DFT results

[r2SCAN+SOC] Zr₆N₆Te₂S in P-31m (remark: doubtful: the cell and its end members may not have kept one structure): energy of mixing from Zr2N2Te and Zr2N2S in the P-3m1 structure = 39.29 meV/atom